{"compound": "α-GaF3", "method": "r2SCAN+rVV10", "cohesive energy (Ec) [eV per atom]": 4.37, "observed": "cohesive energy 4.35 eV per atom (heats of formation)"}
{"compound": "LiBaB9O15", "space_group": "R-3c, No. 167", "method": "r²SCAN", "cohesive energy (Ec) [eV per atom]": 6.63}
{"compound": "hexagonal WC", "space_group": "P-6m2", "system": "on the r2SCAN structure", "method": "RPA", "cohesive energy (Ec) [eV per atom]": 7.99, "observed": "cohesive energy 8.31 eV per atom (hexagonal, atomization energy from thermochemical data at 298 K)"}
{"compound": "La2ZrS5", "space_group": "Pnma, No. 62", "method": "r²SCAN", "cohesive energy (Ec) [eV per atom]": 5.83}
{"compound": "HgSb4S8", "space_group": "C2/c, No. 15", "method": "r2SCAN+rVV10", "cohesive energy (Ec) [eV per atom]": 3.10}
{"compound": "Ce3Al", "space_group": "P63/mmc", "method": "r²SCAN", "cohesive energy (Ec) [eV per atom]": 4.12}
{"compound": "Ca(OH)2", "space_group": "P-3m1", "method": "r²SCAN", "cohesive energy (Ec) [eV per atom]": 4.49, "observed": "cohesive energy 4.3487 eV per atom (298 K, standard enthalpy of atomisation)"}
{"compound": "Ba2Cu3O4Cl2", "space_group": "I4/mmm, No. 139", "method": "r²SCAN", "cohesive energy (Ec) [eV per atom]": 4.46}